Simulation summary

gaseous BH(OtBu), name: (tert-butoxo)hydridoboron; G0W0@ωB97X-D3(BJ)//ωB97X-D3(BJ) (remark: not checked against measurements); EB of occupied level 1 (numbered from the HOMO, degenerate levels grouped) 7.7 eV; EB of occupied level 2 (numbered from the HOMO, degenerate levels grouped) 11.7 eV; EB of occupied level 3 (numbered from the HOMO, degenerate levels grouped) 11.9 eV; EB of occupied level 4 (numbered from the HOMO, degenerate levels grouped) 12.1 eV; EB of occupied level 5 (numbered from the HOMO, degenerate levels grouped) 13.0 eV; EB of occupied level 6 (numbered from the HOMO, degenerate levels grouped) 13.2 eV
gaseous InH(NH3), name: amminehydridoindium; G0W0@ωB97X-D3(BJ)//ωB97X-D3(BJ); EB of occupied level 1 (numbered from the HOMO, degenerate levels grouped) 7.1 eV
gaseous Ir(C5Me5)(C2H4), name: (ethylene)(pentamethylcyclopentadienyl)iridium; G0W0@ωB97X-D3(BJ)//ωB97X-D3(BJ) (remark: not checked against measurements); EB of occupied level 1 (numbered from the HOMO, degenerate levels grouped) 6.6 eV; EB of occupied level 2 (numbered from the HOMO, degenerate levels grouped) 7.2 eV; EB of occupied level 3 (numbered from the HOMO, degenerate levels grouped) 7.6 eV; EB of occupied level 4 (numbered from the HOMO, degenerate levels grouped) 7.8 eV; EB of occupied level 5 (numbered from the HOMO, degenerate levels grouped) 9.1 eV; EB of occupied level 6 (numbered from the HOMO, degenerate levels grouped) 9.9 eV
gaseous WOCl4(PMe3), name: tetrachlorooxo(trimethylphosphine)tungsten; G0W0@ωB97X-D3(BJ)//ωB97X-D3(BJ) (remark: not checked against measurements); EB of occupied level 1 (numbered from the HOMO, degenerate levels grouped) 9.9 eV; EB of occupied level 2 (numbered from the HOMO, degenerate levels grouped) 10.1 eV; EB of occupied level 3 (numbered from the HOMO, degenerate levels grouped) 10.6 eV; EB of occupied level 4 (numbered from the HOMO, degenerate levels grouped) 11.0 eV; EB of occupied level 5 (numbered from the HOMO, degenerate levels grouped) 11.1 eV; EB of occupied level 6 (numbered from the HOMO, degenerate levels grouped) 11.3 eV
gaseous TiF(OH)2, name: fluorodihydroxotitanium; G0W0@ωB97X-D3(BJ)//ωB97X-D3(BJ) (remark: not checked against measurements); EB of occupied level 1 (numbered from the HOMO, degenerate levels grouped) 8.3 eV; EB of occupied level 2 (numbered from the HOMO, degenerate levels grouped) 12.2 eV; EB of occupied level 3 (numbered from the HOMO, degenerate levels grouped) 12.5 eV; EB of occupied level 4 (numbered from the HOMO, degenerate levels grouped) 14.3 eV; EB of occupied level 5 (numbered from the HOMO, degenerate levels grouped) 14.9 eV; EB of occupied level 6 (numbered from the HOMO, degenerate levels grouped) 17.0 eV
gaseous BMe(AsH3), name: (arsine)(methyl)boron; G0W0@ωB97X-D3(BJ)//ωB97X-D3(BJ) (remark: a ground state's spin is unsure); EB of occupied level 1 (numbered from the HOMO, degenerate levels grouped) 8.0 eV; EB of occupied level 2 (numbered from the HOMO, degenerate levels grouped) 10.5 eV; EB of occupied level 3 (numbered from the HOMO, degenerate levels grouped) 13.0 eV; EB of occupied level 4 (numbered from the HOMO, degenerate levels grouped) 14.9 eV; EB of occupied level 5 (numbered from the HOMO, degenerate levels grouped) 15.0 eV
gaseous TeCl(OiPr), name: chloro(isopropoxo)tellurium; G0W0@ωB97X-D3(BJ)//ωB97X-D3(BJ); EB of occupied level 1 (numbered from the HOMO, degenerate levels grouped) 8.3 eV
gaseous MoO2F, name: fluorodioxomolybdenum; G0W0@ωB97X-D3(BJ)//ωB97X-D3(BJ) (remark: not checked against measurements); EB of occupied level 1 (numbered from the HOMO, degenerate levels grouped) 9.9 eV; EB of occupied level 2 (numbered from the HOMO, degenerate levels grouped) 12.1 eV; EB of occupied level 3 (numbered from the HOMO, degenerate levels grouped) 12.9 eV; EB of occupied level 4 (numbered from the HOMO, degenerate levels grouped) 13.3 eV; EB of occupied level 5 (numbered from the HOMO, degenerate levels grouped) 14.1 eV; EB of occupied level 6 (numbered from the HOMO, degenerate levels grouped) 14.6 eV
gaseous Ir(MeCp)(CO)2, name: dicarbonyl(methylcyclopentadienyl)iridium; G0W0@ωB97X-D3(BJ)//ωB97X-D3(BJ) (remark: not checked against measurements); EB of occupied level 1 (numbered from the HOMO, degenerate levels grouped) 7.5 eV; EB of occupied level 2 (numbered from the HOMO, degenerate levels grouped) 8.3 eV; EB of occupied level 3 (numbered from the HOMO, degenerate levels grouped) 9.3 eV; EB of occupied level 4 (numbered from the HOMO, degenerate levels grouped) 9.8 eV; EB of occupied level 5 (numbered from the HOMO, degenerate levels grouped) 10.1 eV; EB of occupied level 6 (numbered from the HOMO, degenerate levels grouped) 10.8 eV
gaseous PtMe2(cod), name: (1,5-cyclooctadiene)dimethylplatinum; G0W0@ωB97X-D3(BJ)//ωB97X-D3(BJ) (remark: not checked against measurements); EB of occupied level 1 (numbered from the HOMO, degenerate levels grouped) 7.9 eV; EB of occupied level 2 (numbered from the HOMO, degenerate levels grouped) 8.8 eV; EB of occupied level 3 (numbered from the HOMO, degenerate levels grouped) 9.0 eV; EB of occupied level 4 (numbered from the HOMO, degenerate levels grouped) 9.0 eV; EB of occupied level 5 (numbered from the HOMO, degenerate levels grouped) 9.2 eV; EB of occupied level 6 (numbered from the HOMO, degenerate levels grouped) 11.3 eV
gaseous CCl3Br, name: bromotrichloromethane; G0W0@ωB97X-D3(BJ)//ωB97X-D3(BJ); EB of occupied level 1 (numbered from the HOMO, degenerate levels grouped) 11.1 eV; EB of occupied level 2 (numbered from the HOMO, degenerate levels grouped) 11.7 eV; EB of occupied level 3 (numbered from the HOMO, degenerate levels grouped) 12.1 eV; EB of occupied level 4 (numbered from the HOMO, degenerate levels grouped) 12.4 eV; EB of occupied level 5 (numbered from the HOMO, degenerate levels grouped) 13.3 eV; EB of occupied level 6 (numbered from the HOMO, degenerate levels grouped) 16.3 eV
gaseous ZnHF, name: fluorohydridozinc; G0W0@ωB97X-D3(BJ)//ωB97X-D3(BJ); EB of occupied level 1 (numbered from the HOMO, degenerate levels grouped) 12.6 eV
gaseous TeHCl, name: chlorohydridotellurium; G0W0@ωB97X-D3(BJ)//ωB97X-D3(BJ); EB of occupied level 1 (numbered from the HOMO, degenerate levels grouped) 8.8 eV
gaseous SbH2(tBu), name: (tert-butyl)dihydridoantimony; G0W0@ωB97X-D3(BJ)//ωB97X-D3(BJ); EB of occupied level 1 (numbered from the HOMO, degenerate levels grouped) 8.9 eV
gaseous SnF3I, name: trifluoroiodotin; G0W0@ωB97X-D3(BJ)//ωB97X-D3(BJ); EB of occupied level 1 (numbered from the HOMO, degenerate levels grouped) 11.5 eV
gaseous nBuNH2, name: butylamine; G0W0@ωB97X-D3(BJ)//ωB97X-D3(BJ); EB of occupied level 1 (numbered from the HOMO, degenerate levels grouped) 9.5 eV; EB of occupied level 2 (numbered from the HOMO, degenerate levels grouped) 12.0 eV; EB of occupied level 3 (numbered from the HOMO, degenerate levels grouped) 12.2 eV; EB of occupied level 4 (numbered from the HOMO, degenerate levels grouped) 12.7 eV; EB of occupied level 5 (numbered from the HOMO, degenerate levels grouped) 12.7 eV; EB of occupied level 6 (numbered from the HOMO, degenerate levels grouped) 13.5 eV